[r2SCAN+rVV10//rev-vdW-DF2] Sn(NO3)4 as a crystalline solid, molecular solid crystallizing in P21/c, primitive cell containing 4 formula units (remark: the same calculation in rev-vdW-DF2 missed its lab check on differences between like compounds; melting and decomposition are ignored): vapour pressure at -25 °C expressed as log₁₀(p/Pa) = -4.2, vapour pressure at 25 °C expressed as log₁₀(p/Pa) = -0.9, vapour pressure at 75 °C expressed as log₁₀(p/Pa) = 1.5, sublimation temperature T_sub at a vapour pressure of 1 mmHg = 364 K
[transition-state theory on r2SCAN+rVV10] bare Cu(111), reaction Ru(tmm)(CO)3 → Ru(tmm)(CO)2* + CO* (Ru(tmm)(CO)3 = tricarbonyl(trimethylenemethane)ruthenium) at a full inhibitor layer of butanethiol (bound by BuSH → C4H9S* + ½ H2; 6.1 per nm²), 1.48 nm² cell, gas at 10 Pa (remark: not checked against measurements; a structure isn't fully relaxed; a surface atom is drawn up, over an unknown barrier; from a constrained structure, not a true saddle; the inhibitors move aside, over an unknown barrier; with estimated vibrations): Arrhenius activation energy E_a with the adsorbed state as initial state, T = 250 °C = 4.22 eV, log10 of the pre-exponential factor for the reaction from the adsorbed state in s⁻¹ at 250 °C = 13.0, log10 of the forward rate constant from the adsorbed state (s⁻¹) at 250 °C = -27.6, log10 γ (γ = reaction probability per collision) at 250 °C = -43.3
[HSE06 ΔSCF on r2SCAN+rVV10 geometries] p(2×2) asymmetric-dimer reconstruction of clean Si(100), In atom (in CH3In; bonded to C, and to 2 Si of the surface) of reacted InMe3 (split into CH3In (on Si) and 2 × CH3 (on Si)), adsorbed at an areal density of 0.85/nm² (remark: its lab check passed, but had no case like this; its calibration, in a metal, may not carry over; other products may be lower): binding energy E_b of the indium 3d5/2 level with respect to the vacuum level of the surface without adsorbates (calibrated to one measured line) = 449.48 eV
[PBEsol on r2SCAN+rVV10 geometries] freestanding (0001)-oriented film of wurtzite AlN (P63mc, 6 cation layers thick), 2×2 lateral cell of 33 Å², positive face decorated with NH2⁻ and negative face with H⁺, 3 per face per cell (remark: not checked against measurements): E_surf (mean of both faces, relative to the crystal and free NH3 at 0 K) = 0.5 J/m^2, energy above the bulk hexagonal wurtzite phase (P63mc) plus free NH3 at 0 K = 95.1 meV per cation, formation energy per pair of surface charges from the clean film and NH3 (negative when energetically favoured) = -4.248 eV
[rev-vdW-DF2] the reaction CoH* → Co* + H* on Co(0001) (remark: this method missed its lab check; the saddle is mainly another motion than the bond's breaking): E_a from the adsorbed reactant = 0.05 eV
[ωB97M(2) with measured sublimation enthalpies and rev-vdW-DF2's formation energy of the solid] reaction 3 Ir(CH2CHCH2)(CO)3(g) + 10 SiH3Cl(g) → Ir3Si5(s) + 3 CH3CHCH2(g) + 5 SiCl2(g) + 9 CO(g) + 27/2 H2(g) (remark: the same calculation in ωB97M-V missed its lab check): enthalpy of reaction at 298 K = 5.71 eV
[LC-ωPBE-D3(BJ)/SMD//B3LYP-D4] the aqueous cleavage of the Si-C bond of SiF3-CH3 (a cluster model of a low-k organosilicate) by NH2O⁻, 3 further explicit waters, etchant at 1 mol/L, associative path (remark: this method missed its lab check; the change with temperature is unreliable): decadic logarithm of the Eyring–Polanyi rate per bond in s⁻¹ at 80 °C with etchant at 1 mol dm⁻³ = -6.2
[harmonic transition-state theory on RPBE//rev-vdW-DF2] reaction SiH3Cl* → SiH3* + Cl* on Si-terminated C54-TiSi2(111) precovered with 10.3 Cl per nm², periodic surface cell of 1.36 square nanometres (remark: the surface itself rearranges; the layer rearranges into a lower form than its reference; the layer has a lower arrangement that the search missed; the barrier may be too high, as the path starts above the reactants' lowest state; counts from the reactant's rearranged layer; the top may be too high, as its layer is in a higher form than the reactant's; may include a further rebuilding of the surface): log₁₀(k_−1/s⁻¹), reverse step, per site with θ = 1 for each reacting adsorbate, T = 300 °C = -1.7
[r2SCAN+rVV10] a free-standing (001) film of 6 cation layers cut from antipolar orthorhombic (Pbca) HfO2, indexed on a 10.0 × 5.2 × 5.0 Å cell, with 2 × (O replaced by 2 F) on each face per 52 Å² cell (remark: not checked against measurements; the k-mesh can miss a band edge): electron affinity from the bulk CBM, averaged over both surfaces = 4.23 eV
[r2SCAN meta-GGA] InGaZnO4 (amorphous, low density, 5.53 g/cm³), Zn atom (neighbours O at 1.96, 1.99, 2.02 and 2.04 Å; nearest metal In at 2.99 Å; 2.67 Å from the defect) at interstitial H (charge +1; as a hydroxyl; nearest metals Zn at 2.4 Å, Zn at 2.5 Å, Zn at 2.7 Å, In at 3.1 Å and Ga at 3.4 Å) (remark: such values missed their lab check; a learned potential made the glass; includes a lasting rearrangement of the glass): ⁶⁷Zn NQCC (C_Q) = 10.7 MHz, EFG asymmetry parameter η = 0.85
[r2SCAN ΔSCF] Ge-I, C_Ge–As_Ge, at the measured lattice, charge -1, atom: C with 3 Ge at 1.95 to 1.96 Å, part of the defect (remark: such values missed their lab check; one k-point can split like atoms by about 0.3 eV): ΔE_B(C 1s) relative to C_Ge (q = 0) = -1.86 eV, initial-state term of ΔE_B(C 1s) (reference: C on the Ge site, defect charge 0) = -1.70 eV, final-state screening term in ΔE_B(C 1s) relative to C_Ge(q = 0) = -0.16 eV
[ωB97M-V//r2SCAN+rVV10] a-Si3N4 with 4.3 F/nm² and 4.3 NH/nm², reaction N-H* + Hf(NMe2)4 → N-Hf(NMe2)3* + HNMe2 (Hf(NMe2)4 = tetrakis(dimethylamido)hafnium), 1.16 nm² periodic slab model (remark: not checked against measurements; its edge-sharing tetrahedra may be unusually reactive; one patch of a glass that a learned potential made; the slab has a lower form): reaction energy from the separated reactants to the adsorbed products = -2.04 eV, reaction energy including product desorption, relative to the separated reactants = -0.99 eV, reaction energy for desorption of the gaseous product = 1.05 eV